With r²SCAN with semicore states, we obtain for an O atom (bonded to 2 Ga and 1 Zn at 1.84 to 1.95 Å) (the lower in coupling of 2 such) in amorphous gallium-zinc oxide (1:1 Ga:Zn) (quenched, defect-free, sample ID 2) (remark: such values missed their lab check; a learned potential made the glass) a C_Q(¹⁷O) of 4.83 MHz.
With a collision-limit estimate on r²SCAN-D4//PBE0-D3(BJ) with Lindemann falloff, we obtain for the gas-phase reaction Hacac → CH3C(OH)CHCO + CH3 (Hacac: acetylacetone (enol)) (remark: not checked against measurements) an upper-limit log10 k (k in s⁻¹) at 300 °C with 100 Pa of N2 as bath gas of -13.4.
Calculations on gaseous NiCp2⁻ (doublet, rearranged, anion of: bis(cyclopentadienyl)nickel) with ωB97X-D3(BJ) yield a shortest Ni–C interatomic distance of 2.060 angstrom.
Calculations on a Zn atom (neighbours O at 1.96, 2.00 and 2.03 Å; H at 1.57 Å; nearest metal Zn at 2.72 Å; 1.57 Å from the defect) at an O vacancy holding one H (charge +1; as H on metal; the missing O was bonded to 1 In, 1 Ga and 2 Zn; nearest metals Ga at 2.0 Å, Zn at 2.2 Å, Zn at 2.4 Å, In at 3.0 Å and Ga at 3.1 Å) in InGaZnO4 in the amorphous state with HSE06 ΔSCF on r²SCAN geometries (remark: not checked against measurements; a learned potential made the glass; without the cell's charged background, about 0.2 eV higher per unit of positive charge) yield a Zn 2p BE shift vs. mean Zn BE of the defect-free film of 0.09 eV.
Calculations on the SiHCl3 adsorbate on the Ni/Si-terminated NiSi(111) facet with rev-vdW-DF2 (remark: this method missed its lab check) yield an energy of adsorption (negative = exothermic) of -0.40 eV and an E_f [HCl(g)/SiH4(g)/H2(g) reference] of -2.82 eV.
Calculations on a-In-Zn-O (In:Zn = 1:3) containing an O_i defect (at a site where it rests at charge 0 as a peroxide ion, with O bonded to Zn at 1.95 Å, In at 2.21 Å, and O bonded to Zn at 1.95 Å, Zn at 2.06 Å, Fermi level at the conduction band minimum, against ½O2) with HISS (remark: a learned potential made the glass; not checked against measurements, and a related check on crystals missed; one site in one model) yield an energy required to form the defect in charge state 0 of 0.41 eV.
With r2SCAN, we obtain for a Ga atom (with a share of the trapped electrons; neighbours O at 2.01, 2.03 and 2.05 Å; nearest metal Zn at 2.62 Å; 1.45 Å from the defect) at an O vacancy (charge 0; the missing O was bonded to 1 In, 1 Ga and 1 Zn; nearest metals Ga at 1.4 Å, Zn at 1.5 Å, In at 2.8 Å, Ga at 3.3 Å and Zn at 3.5 Å) in amorphous phase of In-Ga-Zn-O with 1:1:4 cation stoichiometry (remark: a learned potential made the glass) an additional s electron count in the atom's sphere compared with its defect-free value of 0.16.
With transition-state theory on HSE06-D3(BJ)//r²SCAN+rVV10, we obtain for the reaction PH3(g) → PH2* + H* (dissociative adsorption) at the two atoms of one dimer (bare Ge and bare Ge) on clean 2×1 surface of pseudomorphic Ge0.875Sn0.125(001) with the Ge in-plane lattice parameter (in-plane strain −1.9%) (periodic surface cell, 2.56 nm²) (remark: r2SCAN+rVV10 missed its lab check on barriers; one random arrangement of the alloy) a log10 r (r in s⁻¹ per free site), from the gas phase at 1 Torr and 300 °C of 3.1, a log10 r (r in s⁻¹ per free site), from the gas phase at 1 Torr and 400 °C of 2.9, a log10 r (r in s⁻¹ per free site), from the gas phase at 1 Torr and 500 °C of 2.9, a log10[k(300 °C)/s⁻¹], starting from the adsorbed state of 4.4, a log10[k(400 °C)/s⁻¹], starting from the adsorbed state of 5.6 and a log10[k(500 °C)/s⁻¹], starting from the adsorbed state of 6.5.
Calculations on tetragonal (P42/nmc) ZrO2 with Bi on 12.5% of the cation sites and compensating vacancies on 3.12% of the O sites (stress-free, one quasi-random Zr28Bi4O62 cell) with r²SCAN+rVV10 (remark: the tetragonal cell is distorted, and is tetragonal only on average) yield a density (ρ) of 6.593 g/cm3 and an effective phonon frequency of the polar modes of 224 cm⁻¹.
With r²SCAN+rVV10//rev-vdW-DF2, we obtain for Si2Cl6 adsorbed on the Si-terminated Mo3Si(110) surface (remark: the same calculation in rev-vdW-DF2 missed its lab check) an energy of adsorption (negative = exothermic) of -0.71 eV and an E_f [HCl(g)/SiH4(g)/H2(g) reference] of -5.63 eV.
With ωB97X-D3(BJ), we obtain for the Ga(CH3)3 + H2O2 → Ga(CH3)2(OOH) + CH4 protolysis transition state in the gas phase (singlet-state reaction) a length of the forming H–C bond of 1.44 angstrom and a H–C Mayer bond order (forming bond) of 0.43.
Calculations on wz-AlN:Ga,La with 12.5% Ga and 12.5% La as percentages of all cation sites (no applied stress, one SQS realization with cell contents Al36Ga6La6N48) with r²SCAN+rVV10 yield a density (ρ) of 4.330 g/cm3, an effective polar phonon frequency normal to the c axis of 534 cm⁻¹ and an effective frequency of polar phonons polarized along c of 488 cm⁻¹.
With PBEsol on r²SCAN+rVV10 geometries, we obtain for an unsupported (111) thin film of brookite-phase TiO2 with 5 cation layers (indexed with a = 9.2 Å, b = 5.4 Å, c = 5.1 Å, no adsorbates) (remark: not checked against measurements; these methods wrongly put other TiO2 phases below rutile) a relative energy with respect to the bulk rutile phase (P42/mnm) of 164.2 meV per cation and a bulk energy difference ΔE (parent crystal minus P42/mnm rutile) of -41.9 meV per cation.
Calculations on gaseous Zr(OiPr) (name: isopropoxozirconium) with ωB97M-V//ωB97X-D3(BJ) yield an E_el(quartet) − E_el(doublet) of 0.41 eV.
Calculations on the reaction [C4H9S]* + MoO2Cl2 → Cl* + [C4H9S]MoO2Cl* at a full inhibitor layer of butanethiol (bound by BuSH → C4H9S* + ½ H2; 5.7 per nm²), less one molecule per cell, on Ru(0001) (clean surface) (1.57 nm² surface unit cell, gas-phase pressure of 10 Pa) with transition-state theory on rev-vdW-DF2//r²SCAN+rVV10 (remark: not checked against measurements; from a constrained structure, not a true saddle; the adsorbed precursor is ionized, so this holds only at about one per cell; the top may be a constrained point on the way into the layer; with estimated vibrations) yield a log10 k_fwd (k_fwd in s⁻¹, adsorbed reactant) at 400 °C of 4.1.
Calculations on the gas-phase reaction AlCl2(NEtMe) → AlCl2(NHMe) + C2H4 with transition-state theory on r²SCAN-D4//PBE0-D3(BJ) (remark: not checked against measurements) yield a log10 of the first-order rate coefficient at the high-pressure limit, in s⁻¹, at 200 °C of -19.5, a log10 of the first-order rate coefficient at the high-pressure limit, in s⁻¹, at 300 °C of -13.8 and a log10 of the first-order rate coefficient at the high-pressure limit, in s⁻¹, at 400 °C of -9.7.
With rev-vdW-DF2//r²SCAN+rVV10, we obtain for the reaction O-Ru(C5H5)* + H2O + H2O → O-Ru(OH)* + CpH + H2O (co-reactant's ligand exchange; following O-H* + RuCp2 → O-Ru(C5H5)* + CpH; the grafted Ru is bonded to one O and one OH of the surface) on OH-terminated α-cristobalite SiO2(101), 4.9 single SiOH/nm² (periodic surface cell, 1.63 nm²) (remark: not checked against measurements) an energy of co-adsorbing both molecules ahead of reaction (negative when bound) of -1.55 eV, a reaction energy ΔE, separated reactants → separated products of 2.88 eV and a reaction energy at the most stable site found, from separated reactants to separated products of 2.71 eV.
With r²SCAN-D4//ωB97X-D3(BJ), we obtain for the gas-phase addition pathway from WO2Cl2 + SiH2Cl2 to WO(SiH2ClO)Cl3 (remark: not checked against measurements) a Δ‡H at 298 K (singlet PES, referenced to separated reactants) of 38.8 kJ/mol.
With r²SCAN+rVV10, we obtain for C2F4 adsorbed on hydroxylated α-Al2O3(0001), with 15.3 bridging OH per nm² (coverage 0.73 per nm², intact) a surface deformation energy of 0.02 eV, a ΔE_def of the adsorbate of 0.00 eV, an interaction energy (E_int) of the distorted fragments, adsorbate and surface of -0.50 eV, an E_c^nl contribution to E_ads of -0.25 eV, a ΔZPE of adsorption of 0.02 eV and a maximum adsorbate vibrational wavenumber (harmonic approximation) of 1913 cm⁻¹.
With scalar-relativistic MP2, we obtain for an isolated system of one neutral silver atom and one neutral tantalum atom (state: lowest found, energy reference: free atoms) (remark: not checked against measurements) an interaction energy at a separation of 0.9 Å of 394.8 eV and an interaction energy at a separation of 1 Å of 240.2 eV.
With r²SCAN-D4//ωB97X-D3(BJ), we obtain for dissociative electron attachment to gas-phase WOI2 yielding WI2⁻ + O (remark: not checked against measurements) a thermodynamic threshold (T = 0 K) of 5.49 eV.
With binary-encounter-Bethe (BEB) theory on Hartree-Fock orbitals with an ωB97M-V threshold, we obtain for gaseous GeH2F (name: fluorogermyl radical) (remark: not checked against measurements) a total electron ionization cross section at 70 eV of 4.80 Å², a total electron ionization cross section at 100 eV of 4.71 Å², a total electron ionization cross section at 200 eV of 3.81 Å², a total electron ionization cross section at 500 eV of 2.29 Å² and a total electron ionization cross section at 1000 eV of 1.40 Å².
Calculations on the ligand transfer F* + GaCl3 → Cl* + GaFCl2, which hands Cl to a top Zr atom (originally bonded to 5 F and 3 O) on ZrO2(-111) (monoclinic, fluorinated surface, 18.0 F/nm²) (1.33 nm^2 surface supercell) with HSE06-D3(BJ)//r²SCAN+rVV10 (remark: r2SCAN+rVV10 missed its lab check on barriers; a higher saddle may lie on the way; a lower path may exist; other bonds change too; the barrier may be largely the molecule's release from another site; the starting site has a lower form; the surface is metastable, as it has a lower form) yield an activation energy from the adsorbed state of 0.78 eV, an energy of the TS referenced to the separated reactants of -0.36 eV, a reverse activation barrier relative to the adsorbed products of 0.32 eV and a max_(i<j) (E_j − E_i) along the reaction path, including desorption of 1.84 eV.
Calculations on a threefold-coordinated Si atom (Si_3≡Si•) near the interface of Hf0.5Zr0.5O2/SiO2 on Si(001) (depth 0.6 Å in the Si, upper (001) face against SiO2, interface 1) with HSE06 (remark: one site in one model; one charge is only metastable; this method failed its lab check) yield a Fermi energy relative to the Si VBM at which charge states +1 and 0 are equally stable of -0.01 eV, a CTL (+1/0) depth below the Si CBM of 1.13 eV, a thermodynamic transition level ε(+1/0) relative to the valence band maximum of amorphous SiO2 of 3.96 eV, a conduction band minimum of amorphous SiO2 minus the (+1/0) charge transition level of 3.51 eV, a thermodynamic transition level ε(+1/0) relative to the valence band maximum of amorphous Hf0.5Zr0.5O2 of 3.10 eV and a conduction band minimum of amorphous Hf0.5Zr0.5O2 minus the (+1/0) charge transition level of 2.21 eV.